Calculated properties

With DFT-r2SCAN, we obtain for a defect pair of a Zr atom occupying a Sc lattice site and H at an interstitial site (Zr(Sc)–H(i)) in bixbyite scandium oxide a (+2/0) charge transition level above the VBM of 2.64 eV and a (0/−2) charge transition level above the VBM of 4.64 eV. With r2SCAN+rVV10 with HSE06 band edges, we obtain for H at an interstitial site (H(i)) in HfI4 (hafnium tetraiodide) (C2/c) a (+1/−1) charge transition level above the VBM of 1.43 eV and a (+1/−1) charge transition level below the CBM of 1.44 eV. Calculations on an In atom occupying a Cd lattice site (InCd) in MgCdZn2Te4 (I-42m) with DD-RSH-CAM yield a (+1/−1) charge transition level above the VBM of 2.20 eV and a (+1/−1) charge transition level below the CBM of 0.53 eV. With r2SCAN with HSE06 band edges, we obtain for a vacant In site (VIn) in CaIn2S4 (calcium indium sulfide) (Cccm) a (−1/−2) charge transition level above the VBM of 1.52 eV, a (−1/−2) charge transition level below the CBM of 1.58 eV, a (−2/−3) charge transition level above the VBM of 1.72 eV and a (−2/−3) charge transition level below the CBM of 1.39 eV. Calculations on Ag on the Nb site (AgNb) in Ag3NbS4 (P-43m) with r2SCAN+rVV10 with HSE06 band edges (remark: further charges may be stable) yield a (−1/−2) charge transition level above the VBM of 1.89 eV, a (−1/−2) charge transition level below the CBM of 0.67 eV, a (−2/−3) charge transition level above the VBM of 2.24 eV and a (−2/−3) charge transition level below the CBM of 0.31 eV. With DD-RSH-CAM, we obtain for Ga on Sc's site in ScGa3N4 (Cm) a (+1/0) charge transition level above the VBM of 0.30 eV and a (+1/0) charge transition level below the CBM of 3.45 eV. Calculations on a Ti atom occupying a Ta lattice site (TiTa) in Ta2Pt3Se8 (Pbam) with r2SCAN with HSE06 band edges yield a (0/−1) charge transition level above the VBM of 0.13 eV and a (0/−1) charge transition level below the CBM of 1.04 eV. Calculations on a vacant Cu site (VCu) in LaCuOSe (lanthanum copper oxyselenide) (P4/nmm) with DFT-HSE06 yield a (0/−1) charge transition level above the VBM of 0.04 eV and a (0/−1) charge transition level below the CBM of 2.68 eV. With DFT-HSE06, we obtain for Sn on As's site in Sr3Si2As4 (C2/c) (site 8f at 0.25 0.2 0.28) a (+1/0) charge transition level above the VBM of 0.24 eV, a (+1/0) charge transition level below the CBM of 1.25 eV, a (0/−1) charge transition level above the VBM of 0.92 eV and a (0/−1) charge transition level below the CBM of 0.58 eV. With r2SCAN+rVV10 with HSE06 band edges, we obtain for interstitial H in Ge8Se7S (P-1) a (+1/−1) charge transition level above the VBM of 0.74 eV and a (+1/−1) charge transition level below the CBM of 0.67 eV. Calculations on a vacant S site (VS) in MgZnSeS (R3m) with DFT-HSE06 (remark: further charges may be stable) yield a (+2/0) charge transition level above the VBM of 1.36 eV and a (+2/0) charge transition level below the CBM of 1.66 eV. With DD-RSH-CAM, we obtain for a N atom occupying an O lattice site (NO) in Sc(TeO3)F (Pnna) (Wyckoff position 8e at (0.05, 0.16, 0.35)) a (+1/0) charge transition level above the VBM of 1.99 eV, a (+1/0) charge transition level below the CBM of 3.95 eV, a (0/−1) charge transition level above the VBM of 2.41 eV and a (0/−1) charge transition level below the CBM of 3.53 eV. Calculations on H at an interstitial site (H(i)) in Zr2Pt2GaSb (I-42d) with r2SCAN with HSE06 band edges yield a (+1/−1) charge transition level above the VBM of 0.99 eV and a (+1/−1) charge transition level below the CBM of 0.41 eV. Calculations on a vacant O site (Va(O)) in Ba3V2O8 (barium orthovanadate) (R-3m) (multiplicity 6, Wyckoff letter c, fractional position 0, 0, 0.33) with DFT-HSE06 (remark: further charges may be stable) yield a (+2/+1) charge transition level above the VBM of 3.20 eV, a (+2/+1) charge transition level below the CBM of 2.19 eV, a (+1/0) charge transition level above the VBM of 3.74 eV and a (+1/0) charge transition level below the CBM of 1.64 eV. With DFT-r2SCAN, we obtain for a defect pair of a N atom occupying an O lattice site and a Ta atom occupying a Zr lattice site (NO–TaZr) in monoclinic zirconia a (+5/+3) charge transition level above the VBM of 0.41 eV, a (+3/0) charge transition level above the VBM of 0.82 eV and a (0/−1) charge transition level above the VBM of 4.19 eV. Calculations on a F atom occupying a S lattice site (FS) in Y3CuSiS7 (P63) (multiplicity 6, Wyckoff letter c, fractional position 0.11, 0.58, 0.74) with DFT-HSE06 yield a (+1/−1) charge transition level above the VBM of 2.15 eV and a (+1/−1) charge transition level below the CBM of 0.60 eV.